Calculated properties

crystal	space group	case	theory	calculated Eg [eV]
intermetallic Zr₂Ni₃Sn₂	No. 160	(11-20) face, film 10.9 angstroms in thickness	DFT (r2SCAN)	0.0
intermetallic Ag₅Al₃	No. 12	-	r2SCAN+SOC	0.0